DFT results

We ran r2SCAN+rVV10 with HSE06 band edges on TaN(10-10) (P-6m2) on top of BeS(110) (remark: this method failed a lab check: a barrier's change between two metals on one substrate) and found that its n-SBH is 2.17 eV and its p-SBH is 1.90 eV. We ran r2SCAN+rVV10 with HSE06 band edges on PtSe2(0001) on top of cubic GaN(110), coincidence cell 2 (remark: this method failed a lab check: a barrier's change between two metals on one substrate) and found that its n-SBH is 1.59 eV and its p-SBH is 1.41 eV. We ran r2SCAN with hybrid band edges on amorphous Hf0.6Ta0.4O1.6N0.4 on GaN (remark: a learned potential made the glass; this method failed a lab check: barrier for electrons) and found that its conduction band offset E_c(Hf0.6Ta0.4O1.6N0.4) − E_c(GaN) is 1.01 eV. When TiW(111) [bcc (111)] on top of hexagonal Si3N4(0001) is calculated with r2SCAN+rVV10 with HSE06 band edges (remark: this method failed a lab check: a barrier's change between two metals on one substrate), the n-SBH is 3.10 eV and the p-SBH is 2.69 eV. We ran r2SCAN+rVV10 with HSE06 band edges on Nb2AlC(0001) on top of SiSe2(100) (remark: this method failed a lab check: a barrier's change between two metals on one substrate) and found that its n-SBH is 1.40 eV and its p-SBH is 1.25 eV. When Hf5Te4(100) on top of MgGeP2(100) is calculated with r2SCAN+rVV10 with HSE06 band edges (remark: this method failed a lab check: a barrier's change between two metals on one substrate), the n-SBH is 0.963 eV and the p-SBH is 1.12 eV. We ran r2SCAN+rVV10 with HSE06 band edges on TiB2(0001) on top of hexagonal CdS(0001)B, coincidence cell 4 (remark: this method failed a lab check: a barrier's change between two metals on one substrate) and found that its n-SBH is 0.190 eV and its p-SBH is 2.00 eV. When P42/mnm CrO2(101) on I4/m Ga2Te5(121) is calculated with r2SCAN+rVV10 with HSE06 band edges (remark: this method failed a lab check: a barrier's change between two metals on one substrate), the n-SBH is 1.26 eV and the p-SBH is 0.238 eV. We ran r2SCAN+rVV10 with HSE06 band edges on Hf3AlN(001) on top of BiTaO4(010) (remark: this method failed a lab check: a barrier's change between two metals on one substrate) and found that its n-SBH is 0.147 eV and its p-SBH is 4.07 eV. When PdGa(100) on top of ferroelectric orthorhombic ZrO2(110), coincidence cell 2 is calculated with r2SCAN+rVV10 with HSE06 band edges (remark: this method failed a lab check: a barrier's change between two metals on one substrate), the n-SBH is 1.94 eV and the p-SBH is 3.56 eV. When Cmcm Y3Ge4(001) on Pnma Sb2S3(100) is calculated with r2SCAN+rVV10 with HSE06 band edges (remark: this method failed a lab check: a barrier's change between two metals on one substrate), the n-SBH is 0.116 eV and the p-SBH is 1.67 eV. We ran r2SCAN+rVV10 with HSE06 band edges on the TiO2(001) (anatase structure)–Pt3Sn(111) interface and found that its n-SBH is 0.540 eV. When the Pd2Si/InGaAs2(001) metal-semiconductor junction is calculated with r2SCAN with HSE06 band edges (remark: this method failed a lab check: a barrier's change between two contacts on one III–V crystal; this method failed a lab check: a barrier's change between two nitrides or other such compounds on Si or Ge), the n-SBH is -0.0101 eV and the p-SBH is 0.529 eV. When Ag(100) on top of Lu2Si2O7(010), coincidence cell 2 is calculated with r2SCAN+rVV10 with HSE06 band edges (remark: this method failed a lab check: a barrier's change between two metals on one substrate), the n-SBH is 3.13 eV and the p-SBH is 3.59 eV. When Ru2Si(100) on top of CaGeN2(110), coincidence cell 2 is calculated with r2SCAN+rVV10 with HSE06 band edges (remark: this method failed a lab check: a barrier's change between two metals on one substrate), the n-SBH is 2.19 eV and the p-SBH is 1.82 eV. When Al(110) on top of ZrOS(110) is calculated with r2SCAN+rVV10 with HSE06 band edges (remark: this method failed a lab check: a barrier's change between two metals on one substrate), the n-SBH is 0.772 eV and the p-SBH is 2.71 eV.